DFT results

| formula | symmetry | theory | result |
|---|---|---|---|
| monoclinic La6 Mg1 Ru2 | C2/m, no. 12 | r2SCAN | calculated band-gap energy 0.00 eV |
| tetragonal Ba1 Ge3 Ir1 | I4mm, no. 107 | r2SCAN | elastic modulus c11 156 GPa; elastic modulus c12 53.7 GPa; elastic modulus c13 56.8 GPa; elastic modulus c33 162 GPa; elastic modulus c44 44.3 GPa; elastic modulus c66 49.8 GPa |